The (112) surface of LiBiF4 (I41/a) (ending in F over 2 F) was studied in r²SCAN, where its surface energy per unit area equals 0.46 J m⁻².

Within r²SCAN, the (0 1 0) surface plane of orthorhombic zinc tantalate (terminated by 2 O over Ta) is found to have a surface energy per unit area of 1.28 J m⁻².